Calculated properties

When a surface Cu atom (bonded to 2 Cl and 8 Cu; 1.7 Å below the surface's top heavy atom; one of 16 alike) of Cu(100), with half a layer of Cl in fourfold hollows (c(2×2)) is calculated with r²SCAN on r²SCAN+rVV10 geometries, the ground-state Bader charge of Cu is 0.25 e and the final-state Bader charge of Cu, including the core-hole charge is 0.76 e.